CaRuSn (P4/nmm), (100) surface, 6.8 Å film by DFT-PBEsol → density of states within about 0.2 eV of the Fermi level 0.710 states/eV per atom